r2SCAN gives Hf$_{36}$C [P$\bar{3}$m1] (treated as non-magnetic) a calculated density of 13.23 g/cm³, a cohesive energy E$_c$ of 6.52 eV/atom and an electronic DOS g(E$_F$) of 0.61 per eV per atom.
r2SCAN predicts that NiPt$_3$Si$_4$ [P2$_1$/m] has a calculated density of 10.97 g/cm³, an energy relative to competing phases of 5 meV atom⁻¹, a cohesive energy E$_c$ of 5.67 eV/atom and an electronic DOS g(E$_F$) of 0.26 per eV per atom.
r2SCAN+rVV10 predicts that Sr$_5$Ga$_6$O$_{14}$ [P2$_1$/c] has a calculated density of 5.00 g/cm³, an energy relative to competing phases of 1 meV atom⁻¹ and a cohesive energy E$_c$ of 5.32 eV/atom.
r2SCAN predicts that Nd5Ir3 [P4/ncc] has a calculated density of 10.42 g/cm³, an energy relative to competing phases of -26 meV atom⁻¹ and an electronic DOS g(E$_F$) of 0.71 per eV per atom.
r2SCAN+U predicts that NiAs2O4 [P42/mbc] has a calculated density of 4.70 g/cm³ and an energy relative to competing phases of -39 meV atom⁻¹.
optB86b-vdW gives CaPbTe$_2$ [P4/mmm] a calculated density of 6.28 g/cm³ and an energy relative to competing phases of 10 meV atom⁻¹.
r2SCAN predicts that Cd$_2$TeO$_5$ [C2/c] has a calculated density of 6.97 g/cm³, an energy relative to competing phases of 13 meV atom⁻¹ and a cohesive energy E$_c$ of 3.58 eV/atom.
r2SCAN+U predicts that angelellite (Fe4O3(AsO4)2) [P-1] has a calculated density of 4.77 g/cm³ and an energy relative to competing phases of -2 meV atom⁻¹. Experimentally, it has a density of 4.862 g/cm³ (angelellite, X-ray density from cell).
r2SCAN predicts that UFe₃B₂ [P6/mmm, hexagonal] has a calculated density of 10.86 g/cm³, an energy relative to competing phases of 60 meV atom⁻¹, a cohesive energy E$_c$ of 5.55 eV/atom and an electronic DOS g(E$_F$) of 0.63 per eV per atom.
r2SCAN gives enargite-type Cu$_3$PSe$_4$ a calculated density of 5.47 g/cm³, an energy relative to competing phases of -18 meV atom⁻¹ and a cohesive energy E$_c$ of 3.35 eV/atom.
r2SCAN+rVV10 predicts that Zn$_2$BeO$_3$ [Cmc2$_1$] has a calculated density of 5.33 g/cm³, an energy relative to competing phases of 17 meV atom⁻¹ and a cohesive energy E$_c$ of 4.73 eV/atom.
PBEsol gives Hf$_4$NbN$_5$ [I4/m] a calculated density of 12.95 g/cm³, an energy relative to competing phases of 31 meV atom⁻¹ and an electronic DOS g(E$_F$) of 0.23 per eV per atom.
r2SCAN+U predicts that KBrF$_4$ [I4/mcm] has a calculated density of 3.08 g/cm³ and an energy relative to competing phases of -76 meV atom⁻¹.
r2SCAN predicts that ZrCu6Si2 [P-3m1] has a calculated density of 7.46 g/cm³, an energy relative to competing phases of 40 meV atom⁻¹, a cohesive energy E$_c$ of 4.53 eV/atom and an electronic DOS g(E$_F$) of 0.34 per eV per atom.
r2SCAN predicts that CsBiO$_2$ [C2/c] has a calculated density of 6.32 g/cm³, an energy relative to competing phases of -16 meV atom⁻¹ and a cohesive energy E$_c$ of 3.62 eV/atom.
r2SCAN gives Hf$_3$C$_2$Cl$_2$ [R$\bar{3}$m] (treated as non-magnetic) a calculated density of 8.96 g/cm³, a cohesive energy E$_c$ of 6.79 eV/atom and an electronic DOS g(E$_F$) of 0.186 per eV per atom.